Calculated properties

We ran HSE06 on Hg-site Ag (AgHg) (site 1 of 2) in mercury zinc sulfide (HgZnS2) (P3m1) (1 out of 8) and found that its theoretical maximum bandgap in the neighbourhood of the Fermi energy is 1.147 eV and its theoretical E_LUMO − E_HOMO is 0.000 eV.
We ran MACE-MPA-0 (machine-learned potential) on the (100) surface of PdNiSi2 (Pmn21) (10.1 Å film) and found that its surface energy σ is 1.54 J m⁻².
We ran GGA-PBEsol on the (11-20) surface of TiSiC2 (P3m1) (4.9 Å film) and found that its valence band maximum below the vacuum level is 4.31 eV.
We ran GGA-PBEsol on the (001) surface of anatase-type SnO2 (I41/amd) (10.4 Å film) (remark: doubtful: it includes the strain energy of another functional's geometry) and found that its surface energy σ is 1.69 J m⁻².